Q: What does HSE06 on r2SCAN geometries give for an In atom (bonded to 5 O; 3.36 Å from the defect) at an O vacancy with one H 2.5 Å away (charge -1; as H on metal; the missing O was bonded to 3 In and 1 Zn; the metals nearest to the vacant site are In at 1.6 Å, In at 1.8 Å, Zn at 2.7 Å, In at 2.7 Å and In at 3.3 Å) in amorphous mixed oxide of indium, gallium and zinc in the atomic proportions 5:1:3 (remark: such values missed their lab check, which had only other elements; a learned potential made the glass; metals trap two of the electrons, and in HSE06 such forms are almost never as stable as charge +1)?
A: The nuclear quadrupole interaction constant C_Q(¹¹⁵In) is -196 MHz.

Task: estimate the harmonic transition-state theory on rev-vdW-DF2 result for the reaction Ru(CH3)Cp(CO)2* → Ru(CH3)(CO)2* + (Cp)* on Ru(0001) precovered with 7.5 NH per nm² (1.59 nm² cell) (remark: this method missed its lab check on clean surfaces' barriers; the layer has a lower arrangement that the search missed; DFT didn't follow the whole path; an earlier saddle may be higher; may be too fast, as any rise to the separated fragments isn't counted).
Answer: lg(k_fwd/s⁻¹) at 200 °C -4.5, lg(k_fwd/s⁻¹) at 300 °C -1.5, lg(k_fwd/s⁻¹) at 400 °C 0.7 and log10 of the reactive sticking coefficient at 300 °C, neglecting site blocking by the layer -1.7

Q: What does HSE06+D3(BJ) give for H_i near the a-SiO2/1L-MoS2 interface (at a depth of 0.4 Å inside the single-layer MoS2 measured from interface 1, with 1 O bond(s) in the +1 charge state and 1 H bond(s) in the -1 charge state) (remark: one site in one model; a metastable level; the defect moves or rebonds away from this site; its depth differs with its charge; this method missed its lab check; includes rebonding)?
A: The optical charge transition level from 0 to -1 with respect to the VBM of single-layer MoS2, positive upward is 2.12 eV, the Franck-Condon relaxation energy in charge state -1 after the vertical transition from 0 is 0.62 eV and the mass-weighted atomic displacement on charge capture or emission, ΔQ (0/-1) is 7.4 amu^½ Å.

Task: estimate the r2SCAN on HSE06 geometries result for a complex of C-site F and Si-site B in 4H-silicon carbide (4H polytype, charge +1, spin 1/2, on the hexagonal site of Si and the quasi-cubic site of C, about C1 symmetry, nucleus: Si with 4 C at 1.88 to 1.89 Å, 2.89 Å from the atom with the most spin) (remark: this charge is never the stable one; the isotropic part lacks core polarization).
Answer: Fermi-contact hyperfine coupling a for silicon-29 -32.5 MHz and anisotropic ²⁹Si hyperfine constant b (A∥ = a + 2b) -1.84 MHz

Q: What does PBE0-D3(BJ) on r2SCAN+rVV10 geometries give for the reaction Si-H + H2S → Si-SH + H2 of one molecule with one Si-H bond in amorphous hydrogenated silicon with 10 at.% hydrogen content (simulated as H12Si108) (reacting bond 1.49 Å long, chosen for a low transition-state energy, attacked atom Si bonded to 1 H and 3 Si, leaving atom H bonded to 1 Si) (remark: not checked against measurements; a learned potential made the glass; some cells of the glass have a lower form)?
A: The ΔE(free molecule + empty glass → pre-reaction complex) is -0.60 eV.

Task: estimate the harmonic transition-state theory on optB88-vdW//rev-vdW-DF2 result for the reaction MoCp2Cl2* → MoCp2Cl* + Cl* on Mo(110) precovered with 11.4 Si per nm² (1.75 nm² surface supercell) (remark: the same calculation in rev-vdW-DF2 missed its lab check on clean surfaces' barriers; may be too fast, as any rise to the separated fragments isn't counted).
Answer: base-10 logarithm of the reactive sticking coefficient at 300 °C 0.0

Task: estimate the hybrid DFT (HSE06) result for K at an interstitial site in Ga3AlP4 [P-43m] (atomically ordered alloy, each species in equilibrium with its pure elemental phase) (remark: a lower state may be missing; not checked against measurements).
Answer: E_form (EF at midgap) 3.74 eV, lowest-formation-energy charge state at midgap 1 e and charge-state +1 formation energy (EF at the VB maximum) 2.60 eV

Task: estimate the hybrid DFT (HSE06) result for W on Si's site near the interface of SiO2 on Si(001) (model 3) (1.4 Å deep in the a-SiO2 layer measured from interface 2, bonded to 4 O) (remark: one site in one model; this method missed its lab check).
Answer: ε(+1/0) − E_VBM, Si 0.25 eV, (+1/0) charge transition level below the CBM of Si 0.88 eV, (+1/0) charge transition level above the a-SiO2 VBM 4.31 eV and thermodynamic transition level (+1/0), energy below the conduction band minimum of amorphous SiO2 3.16 eV

Q: What does r2SCAN on HSE06 geometries give for a complex of a substitutional Sn atom and a substitutional Mg atom in cubic diamond (carbon) (charge -1, spin 1/2, about C1 symmetry, nucleus: Mg with 9 C at 1.82 to 2.07 Å and 1 Sn at 2.30 Å, part of the defect, 1.82 Å from the atom with the most spin) (remark: the sign means little, as η is near 1)?
A: The e²qQ/h for ²⁵Mg is -11.1 MHz.

Q: What does DFT (r2SCAN) give for a complex of an O vacancy defect and Hf-site Lu in monoclinic hafnia (q = +1, 3-fold coordinated O site, host O–Hf bond lengths 2.04–2.14 Å)?
A: The Bader atomic charge at a single O site (distance to defect centre: 3.2 Å) is -1.38 e, the Bader atomic charge at a single Hf site (distance to defect centre: 3.2 Å) is 2.61 e, the Bader atomic charge at a single O site (distance to defect centre: 3.3 Å) is -1.36 e, the Bader atomic charge at a single O site (distance to defect centre: 4.1 Å) is -1.36 e, the Bader atomic charge at a single Hf site (distance to defect centre: 4.4 Å) is 2.66 e and the Bader atomic charge at a single O site (distance to defect centre: 4.5 Å) is -1.34 e.

Task: estimate the r2SCAN+rVV10 result for the reaction OH(surface) + HF(g) → F(surface) + H2O(g) on α-quartz SiO2(10-10) with 7.6 vicinal silanols per nm², after replacing 5.3 OH per nm² by F (surface unit cell of 1.31 nm²) (remark: not checked against measurements).
Answer: coverage-averaged reaction energy, 0 → this coverage -0.23 eV and interval-averaged reaction energy (coverage from 2.3/nm² to the current coverage) -0.24 eV

Q: What does RPBE//rev-vdW-DF2 give for H* on Ir(211) at an acac* precoverage of 1.6 nm⁻² (1.82 nm² cell, acac: acetylacetonate) (remark: the same calculation in rev-vdW-DF2 missed its lab check on clean surfaces; the layer has a lower arrangement that the search missed; the search may have missed a lower arrangement of the layer; the clean surface's cell may differ in width)?
A: The adsorption energy relative to that on the clean surface (positive = destabilized) is 0.03 eV.

Q: What does r2SCAN+rVV10 with PBEsol's Born charges and ε∞ give for Ba4Zr3O10 in the Ruddlesden-Popper structure (monodomain I4/mmm phase under (001) epitaxial strain of 0%, referred to ideal Ruddlesden-Popper axes a ≤ b, fixed-strain response at 0 K) (remark: not checked against measurements)?
A: The smallest principal component of the static permittivity tensor is 27.5, the intermediate principal value of the static permittivity tensor is 44.7 and the largest eigenvalue of the static dielectric tensor is 44.7.

Q: What does r2SCAN on HSE06 geometries give for Al-site Ag in w-aluminum nitride (charge 0, spin 1, about C1 symmetry, nucleus: N with 3 Al at 1.83 to 1.87 Å and 1 Ag at 2.12 Å, 3.49 Å from the atom with the most spin) (remark: in a test radical the isotropic part was over 25% off the all-electron value)?
A: The ¹⁴N Fermi contact hyperfine constant is 7.90 MHz and the axial part b of the ¹⁴N hyperfine interaction (A∥ = a_iso + 2b) is 5.61 MHz.

Task: estimate the r2SCAN + T-matrix and Boltzmann transport result for I on Si's site in diamond cubic Si [Fd-3m] (charge +2, 1 unpaired electron, no free-carrier scattering, 1e20 defects/cm³) (remark: this method missed its lab check on dopants that give free carriers; leaves out scattering by the defect's spin or reorientation).
Answer: drop in κ_lat at T = 300 K 67 % and additional thermal resistivity at 300 K 12 m K/kW

Q: What does HSE06 on r2SCAN geometries give for an H atom (neighbours Zn at 1.61 Å (which has 3 O), Zn at 1.66 Å (2 O); nearest O at 2.77 and 2.81 Å) at an O vacancy holding one H (charge 0; as H on metal; the missing O was bonded to 1 In and 2 Zn; nearest metals Zn at 1.8 Å, Zn at 1.9 Å, In at 2.7 Å, Zn at 3.2 Å and Zn at 3.7 Å) in amorphous In-Zn-O with In:Zn = 1:1 (remark: a learned potential made the glass; this form is never the stable one in HSE06)?
A: The s-orbital spin population in the atom's PAW sphere is 0.007 electrons.

Q: What does ωB97X-D3(BJ) give for the reactant complex of the gas-phase protolysis MoHCp(CO)3 + HCOOH → MoH(HCOO)(CO)3 + CpH (singlet)?
A: The S − ΣS(free reactants) at 298 K, 1 bar is -143.1 J/(mol K) and the overall charge on the first reactant's atoms by Hirshfeld (stockholder) partitioning is 0.03 e.

Q: What does DFT (r2SCAN) give for Si-site Gd in HfSiO4 (hafnium silicate) [I41/amd]?
A: The number of unpaired spins in the +3 charge state (4f electrons not counted) is 0.0, the number of unpaired spins in the +2 charge state (4f electrons not counted) is 1, the number of unpaired spins in the +1 charge state (4f electrons not counted) is 0.0, the number of unpaired spins in the 0 charge state (4f electrons not counted) is 1 and the number of unpaired spins in the -1 charge state (4f electrons not counted) is 0.0.

Task: estimate the HISS result for a Si dangling bond back-bonded to two O atoms and one Si atom near the SiO2/Si0.75Ge0.25(110) interface (Si0.75Ge0.25 strained to Si) (1.4 Å into the amorphous SiO2 from interface 1, total charge 0, reaction: Si• + H2S → Si-SH + H) (remark: one path at one site in one model; the bonds that change differ from those named; the released atom ends up bonded, not free; an end point may not be fully relaxed; the path dips below its start; not checked against measurements).
Answer: reaction energy -1.37 eV

Q: What does r2SCAN on HSE06 geometries give for a complex of a Ga antisite on the As site and an As antisite on the Ga site in zinc-blende gallium arsenide [F-43m] (charge -1, spin 1/2, about C3v symmetry, nucleus: As with 3 Ga at 2.46 Å and 1 As at 2.52 Å, with the most spin, mean of 3 alike) (remark: this charge is never the stable one)?
A: The quadrupole coupling constant e²qQ/h of ⁷⁵As is 86.7 MHz and the site spin magnetisation (Voronoi-cell integration) is 0.147 electrons.

Task: estimate the HISS result for Te on O's site in bixbyite In2O3 [Ia-3] (net spin 0 μB at charge +2 and 1 μB at charge +1) (remark: one charge is never the lowest (negative U); the host also self-traps holes; such values missed their lab check).
Answer: emission linewidth at 0 K for hole capture by the +1 charge state 0.50 eV

Q: What does HSE06-D3(BJ)//r2SCAN+rVV10 give for the reaction Zr* + 4 F* + 2 HCOOH(g) → Zr vacancy + ZrF2(HCOO)2(g) + 2 HF(g) at a top Zr atom (originally bonded to 6 F; already out on the surface, 6.4 Å from its lattice site) on F-terminated m-ZrO2(-111) (18.0 F nm⁻²) (rebuilt surface geometry, in-plane cell area 1.33 nm²) (remark: r2SCAN+rVV10 missed its lab check on which materials etch; the surface has many rebuilt forms, and lower ones may exist; the surface is metastable, as it has a lower form)?
A: The overall reaction energy, normalised to the number of atoms removed is 2.89 eV.

Q: What does hybrid DFT (HSE06) give for Co on Ti's site in tetragonal SrTiO3 [I4/mcm] (charge +1, spin 1, about C1 symmetry, nucleus: O with 1 Co at 1.86 Å, 1 Ti at 2.11 Å and 3 Sr at 2.65 to 2.75 Å, 1.86 Å from the atom with the most spin) (remark: a lower, rearranged state exists; some of the distortion may be the host's own)?
A: The net p-electron spin within the atom's projector augmented-wave sphere is -0.113 electrons.

Q: What does DFT (r2SCAN) give for a single O atom inserted into amorphous TaB2 (in one cell, at the highest saddle of the easiest endless path, with nearby atoms Ta 1.98, Ta 2.00, Ta 2.04, B 2.07, B 2.10 Å away) (remark: a learned potential made the glass)?
A: The q_Bader(O) is -1.21 e, the estimated partial volume per O atom is 10.7 Å3 and the maximum host-atom displacement (B atom) is 0.97 angstrom.

Q: What does r2SCAN+rVV10 give for Ta at the coincidence interface of Mo(110) with two sheets of graphene (substituting on the most open Mo site, one solute atom per 1.12 nm², matched at 16:22 surface cells, rotated by 6.2°, graphene strained by -0.1% and -2.6%) (remark: not checked against measurements; an idealized interface, with no sites tried inside the graphene)?
A: The segregation energy ΔE_seg from a bulk Mo substitutional site (negative if bound) is -0.12 eV.

Task: estimate the PBE0-D3(BJ) on r2SCAN+rVV10 geometries result for the reaction Al-O + H2S → Al-SH + H-O of one molecule with one Al-O bond in glassy LaAlO3 (for a representative 1.72 Å bond between the Al under attack (bound to 4 O) and the leaving-group O (bound to 1 Al and 2 La, at 127° and 127° to the bond)) (remark: a learned potential made the glass).
Answer: theoretical zone-center band gap of the bare supercell before adding the molecule 6.04 eV

Q: What does r2SCAN molecular dynamics give for the recoil ejection of F from the surface of clean Al(111) + 21.8 F/nm² (outermost F atom with 2 F-Al bonds to the surface, 9.782 eV recoil along the outward surface normal, 0.83 nm² cell, 0 K, single trajectory) (remark: the fragment may still share charge with the slab where its flight was stopped)?
A: The upward displacement of the F atom at 5.53 fs is 0.54 angstrom, the upward displacement of the F atom at 11.71 fs is 1.07 angstrom, the upward displacement of the F atom at 17.67 fs is 1.51 angstrom, the upward displacement of the F atom at 26.07 fs is 2.04 angstrom, the upward displacement of the F atom at 36.06 fs is 2.57 angstrom and the upward displacement of the F atom at 45.71 fs is 3.01 angstrom.

Task: estimate the ωB97X-D3(BJ) result for the reactant complex of the gas-phase silylation Hf(N(CH3)2)4 + SiH2Cl2 → Hf(N(CH3)2)3(SiHCl2) + HN(CH3)2 (singlet).
Answer: Hf–N distance (bond broken in the reaction) 2.24 angstrom, MBO of the Hf–N bond that breaks in the reaction 0.52, H–Si distance (bond broken in the reaction) 1.48 angstrom, MBO of the H–Si bond that breaks in the reaction 0.94, r_Hf–Si (bond formed during the reaction) 3.36 angstrom and Hf–Si Mayer BO (bond made in the reaction) 0.04

Q: What does DFT (r2SCAN) give for a Zn atom (bonded to 4 O; 3.80 Å from the defect) (the higher in shift of 2 such) at an O vacancy holding one H (charge +1; as H on metal; the missing O was bonded to 2 In and 2 Zn; nearest metals Zn at 1.9 Å, In at 2.0 Å, Zn at 2.3 Å, In at 2.4 Å and Zn at 3.3 Å) in amorphous In-Zn-O with In:Zn = 1:2 (remark: not checked against measurements; a learned potential made the glass; without the cell's charged background, about 0.2 eV higher per unit of positive charge; with the core hole its sign may differ)?
A: The initial-state Zn 1s core-level shift (CLS) from the mean Zn binding energy in the defect-free film is -0.07 eV and the ΔEB(Zn 1s, initial state) with respect to the same site in the defect-free cell is -0.11 eV.

Q: What does DFT (r2SCAN) give for an O atom (bonded to 1 In, 1 Ga and 2 Zn; 3.56 Å from the defect) at interstitial H (charge -1; as a hydroxyl; nearest metals Zn at 2.4 Å, In at 2.6 Å, In at 2.7 Å, Ga at 2.9 Å and Zn at 2.9 Å) in amorphous mixed oxide of indium, gallium and zinc in the atomic proportions 1:1:2 (remark: such values missed their lab check; a learned potential made the glass; it may ionize in a larger cell; metals trap two of the electrons, and in HSE06 such forms are almost never as stable as charge +1; includes a lasting rearrangement of the glass)?
A: The NQCC C_Q for ¹⁷O is -1.66 MHz and the electric-field-gradient (EFG) asymmetry η is 0.42.

Q: What does RPBE on r2SCAN geometries give for Bi diffusion via vacancies in Mo2C (dimolybdenum carbide) [Pbcn] (replacing molybdenum, paired with a molybdenum vacancy, axes a < c < b, rich limits from the pure elements or spontaneous vacancy formation, competing compounds not considered) (remark: the same calculation in r2SCAN missed its lab check; diffusion in real samples may be far faster)?
A: The Ea for diffusion, equilibrium cv, Mo-rich is 4.44 eV and the Ea for diffusion, equilibrium cv, C-rich is 4.16 eV.

Task: estimate the CCSD(T)//ωB97X-D3(BJ) result for dissociative electron attachment to gas-phase TaCl3Br2 yielding TaCl3Br⁻ + Br (remark: not checked against measurements; a ground state's spin is unsure).
Answer: thermodynamic threshold (T = 0 K) 0.99 eV